monoclinic Pt2Ge2TeS (P2_1); PET-MAD-S 1.6 (machine-learned potential); bulk modulus K: 126 GPa
rhombohedral SrAg2Se2 (R-3m); N12 (remark: without LO-TO splitting); ω_max(Γ): 144 1/cm
tetragonal SrBe2PAs (I4mm); DFT (PBEsol); reciprocal of the direction-averaged inverse hole effective mass: 0.174 m_0
monoclinic ordered Fe5Si0.5Ge0.5 (C2/m); DFT (PBEsol); mean separation ⟨d⟩ between silicon and its 8 closest neighbors: 2.406 angstrom; mean separation ⟨d⟩ between germanium and its 8 closest neighbors: 2.443 angstrom
Cd3HgS3Se (R3m); DFT (r2SCAN); theoretical electronic band gap: 0.89 eV
tetragonal ScZrNiZn (P4mm); DFT (r2SCAN); mean atomic volume: 17.2 A^3/atom
tetragonal ordered Mg0.4Zn0.6O (I-4m2); PET-OMat-S+D3(BJ) (machine-learned potential) (remark: without LO-TO splitting); ω_max(Γ): 613 1/cm
LaHfSbO6 (P312); vdW-DF-cx; mean atomic volume: 14.6 A^3/atom
orthorhombic Ba4SeS2Te (Pmmm), uniaxial [001] strain of +0.5%; DFT (r2SCAN); cell length a: 4.686 angstrom; unit-cell edge length b: 6.672 angstrom; lattice constant c: 9.466 angstrom; crystal density: 4.601 g cm⁻³; mean distance to the closest neighbouring atom: 3.290 angstrom; shortest center-to-vertex distance in the S coordination polyhedron: 3.302 angstrom
tetragonal Sr2Au2CoO2S2 (I4/mmm); optB88-vdW; DOS near EF (about ±0.2 eV): 0.471 states/eV per atom; spin polarisation near the Fermi level: -79.69 %; maximum local spin moment: 1.940 μB
tetragonal Li4Rh4PbSi3 (I4mm); DFT (PBEsol); C33: 78.82 GPa; C44: 7.18 GPa; Poisson's ratio (Voigt–Reuss–Hill average): 0.323
Al2SSe2 (Cc); DFT (r2SCAN); CBM effective mass: 0.27 m_0
Ir2CuAl (P4/mmm); DFT (PBEsol); mean ρ0 × λ over crystal directions: 7.894 10⁻¹⁶ Ω m²; basal-plane resistivity scaling figure of merit (ρ0λ): 7.969 10⁻¹⁶ Ω m²; ρ × λ parallel to the c axis: 7.748 10⁻¹⁶ Ω m²; Poisson's ratio (Voigt–Reuss–Hill average): 0.317; longitudinal sound velocity vl (polycrystalline): 5.141 km/s; shear sound speed (polycrystalline): 2.661 km/s
monoclinic Ga2AlAsSe2S (Cm); hybrid DFT (HSE06); theoretical electronic band gap: 1.82 eV
rhombohedral CsK2Cu3As2 (R-3m); hybrid DFT (HSE06); theoretical electronic band gap: 1.98 eV
orthorhombic ordered Zn0.25Cd0.75Te (Amm2); DFT-LDA; theoretical smallest direct gap: 0.429 eV
trigonal Sb5AsP6 (P31m); r2SCAN+D3(BJ); crystal density: 4.490 g cm⁻³; mean distance to the closest neighbouring atom: 2.502 angstrom; cell length a: 6.359 angstrom; lattice constant c: 9.183 angstrom; mean separation ⟨d⟩ between arsenic and its 3 closest neighbors: 2.382 angstrom; mean separation ⟨d⟩ between antimony and its 3 closest neighbors: 2.568 angstrom
orthorhombic HfSiGe2O8 (Pmmm); AM05; theoretical smallest direct gap: 1.539 eV
AgAlSeTe (I212121); DFT (r2SCAN); crystal density: 5.136 g cm⁻³; mean distance to the closest neighbouring atom: 2.539 angstrom; cell length a: 6.112 angstrom; unit-cell edge length b: 6.310 angstrom; lattice constant c: 11.45 angstrom; mean distance between the aluminum site and the 4 closest atoms: 2.514 angstrom
triclinic KB3S5 (P1), uniaxial [010] strain of -2.4%; r2SCAN+D3(BJ); energy difference ΔE with respect to the unstrained lattice: 5.260 meV atom⁻¹; uniaxial stress σ (positive in tension): -3.522 GPa
trigonal Ba3OS2 (P-3m1); DFT (r2SCAN); ΔHf: -2.47 eV/atom
monoclinic tungsten diarsenide (C2/m), uniaxial strain ∥ [010]: +3%, transverse dimensions constant; DFT (PBEsol); softest optical mode frequency at q = 0 (negative if unstable): 118.0 1/cm
monoclinic Cs3RbPd2Te4 (C2); DFT (PBEsol); theoretical electronic band gap: 0.69 eV
tetragonal AgCuHgGeS4 (I-4); B3PW91; theoretical smallest direct gap: 1.384 eV